DFT results

trigonal Li2Mn3GeO6 [P31m, No. 157] / r2SCAN+U, by a search for non-collinear orders / net moment with spins free to turn: 0.00 μB per formula unit
MnScMoO4 [Imma] / r2SCAN+U, by a search for non-collinear orders / net moment with spins free to turn: 0.00 μB per formula unit
orthorhombic Fe2GeO5 [Pnnm, No. 58] / r2SCAN, by a search for non-collinear orders / net moment with spins free to turn: 0.00 μB per formula unit
cubic Mn2Sc2SiF6 [Fd-3m, No. 227] / r2SCAN+U, by a search for non-collinear orders / net moment with spins free to turn: 10.00 μB per formula unit
MgMoO3 [Cmcm] / r2SCAN+U, by a search for non-collinear orders / net moment with spins free to turn: 0.00 μB per formula unit
orthorhombic CuSiO3 [Pmma, No. 51] / r2SCAN+U+rVV10, by a search for non-collinear orders / net moment with spins free to turn: 0.00 μB per formula unit
rhombohedral Cu2FeRh3O7 [R3m, No. 160] / r2SCAN+U, by a search for non-collinear orders / net moment with spins free to turn: 0.00 μB per formula unit
hexagonal Mn3Ge [P6_3/mmc, No. 194] / LDA, by a search for non-collinear orders / net moment with spins free to turn: 0.00 μB per formula unit
rhombohedral MgTi4V7O16 [R-3m, No. 166] / r2SCAN+U, by a search for non-collinear orders / net moment with spins free to turn: 0.00 μB per formula unit
tetragonal Mn2AlGe [I4/mmm, No. 139] / LDA, by a search for non-collinear orders / net moment with spins free to turn: 0.00 μB per formula unit
triclinic Bi4Fe2O9 [P1, No. 1] / r2SCAN+rVV10, by a search for non-collinear orders / net moment with spins free to turn: 0.00 μB per formula unit
La2Cu2O5 [Pbam] / r2SCAN+U, by a search for non-collinear orders / net moment with spins free to turn: 0.00 μB per formula unit